At the r²SCAN+rVV10 level, Ge substituting for S in galena (PbS) in Fm-3m (1 in 16) shows a lattice parameter a of 5.935 angstrom, a mean distance between the dopant and its 6 nearest neighbours of 2.960 angstrom and a relative variation of the volume per atom of -0.620 %. At the GGA-PBEsol level, the tetragonal ZnMgO<sub>2</sub>(100) surface in P4/nmm (9.0 Å thick film) shows an electron affinity (EA) of 3.82 eV. According to rVV10, a neutral Bi<sub>i</sub> center in rhombohedral Ge<sub>2</sub>BiGaTe<sub>5</sub> in R3m (36-atom cell, chemical potentials of the pure elements) has a defect formation energy of 0.06 eV. At the PET-MAD-S 1.6 (machine-learned potential) level, the tetragonal Cs<sub>3</sub>H<sub>2</sub>F(100) surface in I4/mmm (6.5 Å thick film) shows a γ<sub>surf</sub> of 0.28 J m-2. At the GGA-PBEsol level, tetragonal Al<sub>2</sub>Ni<sub>9</sub>Mo in P4/mmm shows a heat of formation of -0.35 eV per atom. According to GGA-PBEsol, In substituting for Mg in Mg2Fe3P in R-3m (6.25% In) (remark: not the ground state) has a lattice parameter a of 4.902 angstrom, a lattice parameter c of 11.06 angstrom, a mean distance between the dopant and its 16 nearest neighbours of 2.854 angstrom and a relative variation of the volume per atom of 0.416 %. At the HSE level, a neutral V vacancy (site 2 of 2) in VSb2Se4 in C2/m (28-atom cell, from the pure elements) (remark: doubtful: it includes the strain energy of another functional's geometry) shows a defect formation energy of 3.29 eV. According to GGA-PBEsol, GdSbO4 in P2/c has a Debye characteristic temperature from elastic data of 438.8 K. At the PET-OMat-S (machine-learned potential) level, monoclinic Cs<sub>3</sub>BAs<sub>2</sub> in C2/c shows an incompressibility of 12 GPa. At the mBEEF level, orthorhombic AuAsTe in Pnma shows a calculated E<sub>gap</sub> of 0.00 eV. At the rev-vdW-DF2 level, Bi3Sb3Se4S2Te3 in P1 shows a hole effective mass (harmonic mean over directions) of 0.247 m_0 and a mixing energy relative to Bi<sub>6</sub>Se<sub>4</sub>S<sub>2</sub>Te<sub>3</sub> and Sb<sub>6</sub>Se<sub>4</sub>S<sub>2</sub>Te<sub>3</sub> in the P-1 structure of -1.357 meV/atom. At the rVV10 level, a Cu<sub>Ga</sub> center (site 1 of 2) in hexagonal Ga<sub>2</sub>S<sub>3</sub> in P6<sub>1</sub> (1 out of 12) (remark: doubtful: it includes the strain energy of another functional's geometry) shows a substitution energy of 2.04 eV.